Computed values

Cs2Li2BrCl3 [P-4m2] by DFT (PBE) => highest phonon frequency at q = 0 for the cell used in the calculation 371.2 cm^-1
CdMgTe2 [P3m1, no. 156] by DFT (PBEsol) => highest phonon frequency at q = 0 for the cell used in the calculation 246.1 cm^-1
Al3InP2AsSb [Pmm2, no. 25] by GFN1-xTB (tight binding) => highest phonon frequency at q = 0 for the cell used in the calculation 432.3 cm^-1, formation energy referenced to the Pmm2 phases of In4P2AsSb and Al4P2AsSb -213.9 meV/atom
Al3InAs4 [P-43m, no. 215] by PBE+D3 => highest phonon frequency at q = 0 for the cell used in the calculation 362.3 cm^-1
rock-salt LiBr [Fm-3m] by DFT (PBEsol) => highest phonon frequency at q = 0 for the cell used in the calculation 204.7 cm^-1
CdHgTe2 [P-4m2, no. 115] by DFT-LDA => highest phonon frequency at q = 0 for the cell used in the calculation 155.0 cm^-1
Nb6SnPb [Pm-3, no. 200] by DFT (PBEsol) => highest phonon frequency at q = 0 for the cell used in the calculation 202.1 cm^-1, formation energy referenced to the Pm-3n phases of Nb3Sn and Nb3Pb -1.803 meV/atom
ZnCdSe2 [P-4m2, no. 115] by PET-OMAD-S (machine-learned potential) => highest phonon frequency at q = 0 for the cell used in the calculation 201.3 cm^-1, formation energy referenced to the F-43m phases of CdSe and ZnSe 12.05 meV/atom
YScAlInN4 [Pmm2] by PET-MAD-S 1.6 (machine-learned potential) => highest phonon frequency at q = 0 for the cell used in the calculation 685.3 cm^-1
Au2HgSiTe4 [I-42m, no. 121] by PET-OMAD-S (machine-learned potential) => highest phonon frequency at q = 0 for the cell used in the calculation 321.7 cm^-1
SiGe7 [P-43m, no. 215] by GFN1-xTB (tight binding) => highest phonon frequency at q = 0 for the cell used in the calculation 305.3 cm^-1, mixing enthalpy (reference states: Si and Ge, both in space group Fd-3m) -18.92 meV/atom
Zn4Se3S [Pm-3m] by PET-OMat-S (machine-learned potential) => highest phonon frequency at q = 0 for the cell used in the calculation 176.3 cm^-1
BST 50/50 (BaSrTi2O6) [Fm-3m, no. 225] by DFT (PBE) => highest phonon frequency at q = 0 for the cell used in the calculation 749.8 cm^-1
Be4Se3S [P-43m, no. 215] by BLYP => highest phonon frequency at q = 0 for the cell used in the calculation 593.6 cm^-1, formation energy referenced to the F-43m phases of BeSe and BeS 12.69 meV/atom
CdSc2Se4 [P-42m, no. 111] by DFT (PBE) => highest phonon frequency at q = 0 for the cell used in the calculation 274.1 cm^-1
indium mononitride (InN) [F-43m, no. 216] by r2SCAN meta-GGA => highest phonon frequency at q = 0 for the cell used in the calculation 573.9 cm^-1
Ba4Ge2Se4TeS3 [Pm] by MACE-MPA-0 (machine-learned potential) => highest phonon frequency at q = 0 for the cell used in the calculation 355.3 cm^-1
In3GaSb4 [P-43m, no. 215] by DFT (PBE) (remark: doubtful) => highest phonon frequency at q = 0 for the cell used in the calculation 176.4 cm^-1
Ba2SrZr2SnO9 [P3m1, no. 156] by MACE-MPA-0 (machine-learned potential) => highest phonon frequency at q = 0 for the cell used in the calculation 744.0 cm^-1, formation energy referenced to the P-3m1 phases of Ba2SrZr3O9 and Ba2SrSn3O9 -13.10 meV/atom
ScAlN2 [P3m1] by DFT (PBE) => highest phonon frequency at q = 0 for the cell used in the calculation 771.4 cm^-1
AlB2P3 [Cmc2_1, no. 36] by DFT (PBE) => highest phonon frequency at q = 0 for the cell used in the calculation 740.3 cm^-1, formation energy referenced to the P63mc phases of BP and AlP 144.5 meV/atom
Pb2Sn2SeS3 [Fmm2, no. 42] by r2SCAN meta-GGA => highest phonon frequency at q = 0 for the cell used in the calculation 192.1 cm^-1
Zr2TiSnO8 [I-4m2, no. 119] by SevenNet-0 (machine-learned potential) => highest phonon frequency at q = 0 for the cell used in the calculation 850.4 cm^-1
InGaPAs [Cm, no. 8] by DFT (PBEsol) => highest phonon frequency at q = 0 for the cell used in the calculation 346.9 cm^-1
antimonyl bromide (SbOBr), nanosheet by r2SCAN meta-GGA => highest phonon frequency at q = 0 for the cell used in the calculation 540.2 cm^-1
potassium germanium triiodide (KGeI3) [R3m, no. 160] by PET-MAD-S 1.6 (machine-learned potential) => highest phonon frequency at q = 0 for the cell used in the calculation 170.8 cm^-1
Cu6Br2FI3 [P31m] by DFT-LDA (remark: doubtful) => highest phonon frequency at q = 0 for the cell used in the calculation 319.3 cm^-1
Ge3Sb2SeS2Te3 [Cm] by PET-MAD-S 1.6 (machine-learned potential) => highest phonon frequency at q = 0 for the cell used in the calculation 338.4 cm^-1
Th2CoAu3 [P-6m2, no. 187] by PET-OMat-S (machine-learned potential) => highest phonon frequency at q = 0 for the cell used in the calculation 159.2 cm^-1
TlIn3S4 [I-42m] by vdW-DF => highest phonon frequency at q = 0 for the cell used in the calculation 287.4 cm^-1
Te3CrO12 [Pmm2] by PET-MAD-S 1.6 (machine-learned potential) => highest phonon frequency at q = 0 for the cell used in the calculation 1034 cm^-1
K2NaNb3S9 [P3m1, no. 156] by PET-OMat-S+D3(BJ) (machine-learned potential) => highest phonon frequency at q = 0 for the cell used in the calculation 473.9 cm^-1